## CaNiIn₂ in Cmcm
AM05 results
remark: doubtful: it includes the strain energy of another functional's geometry
formation energy: -0.36 eV/atom